Calculations on Rb2U2HfSe6 in C2/m with r2SCAN+rVV10 yield an electron DOS mass m$_{de}$ of 0.90 m_0, a conduction-band effective DOS at room temperature of 2.1e+19 cm^-3, an energy separation to the next conduction band of the same spin of 0.06 eV, a hole effective mass of 9.2 m_0, a hole density-of-states effective mass of 9.6 m_0 and a VB effective density of states at room temperature of 7.5e+20 cm^-3. Calculations on C$_7$H$_6$N$_4$O$_4$ in P$\bar{1}$ with r2SCAN+rVV10 yield an electron DOS mass m$_{de}$ of 4.3 m_0, a conduction-band effective DOS at room temperature of 2.2e+20 cm^-3, an energy separation between the two lowest conduction bands of 0.01 eV, a hole effective mass of 4.1 m_0, a hole density-of-states effective mass of 4.1 m_0 and a VB effective density of states at room temperature of 2.1e+20 cm^-3. With r2SCAN+rVV10, we obtain for SrCa3Se4 in Cmmm an electron DOS mass m$_{de}$ of 0.85 m_0, a conduction-band effective DOS at room temperature of 2e+19 cm^-3, an energy separation between the two lowest conduction bands of 0.01 eV, a hole effective mass of 0.77 m_0, a hole density-of-states effective mass of 1.3 m_0 and a VB effective density of states at room temperature of 3.9e+19 cm^-3. With r2SCAN+rVV10, we obtain for ThInRbBr$_6$ in P$\bar{3}$1c an electron DOS mass m$_{de}$ of 24 m_0, a conduction-band effective DOS at room temperature of 3e+21 cm^-3, an energy separation between the two lowest conduction bands of 0.00 eV, a hole effective mass of 33 m_0, a hole density-of-states effective mass of 24 m_0 and a VB effective density of states at room temperature of 2.9e+21 cm^-3.